Simulation summary

formula, space group, theory, volume [Å³ per atom]
Hg2MgZn3SSe5, Cm, DFT (PBEsol), 24.5